At the r2SCAN+rVV10 level, the reaction InMe2* → InMe* + Me* (further dissociation; following InMe3 → InMe2* + Me*; the grafted In is bonded to two O of the surface) on bare monoclinic-phase HfO2(-111) (cell area 1.31 nm²) shows a C-Hf distance at the transition state (a bond that the reaction forms) of 2.43 Å and a In-C distance at the transition state (a bond that the reaction breaks) of 2.68 Å.